SevenNet-0 (machine-learned potential) gives rhombohedral ScCuOTe in R-3m, rhombohedral a bulk modulus B of 82 GPa.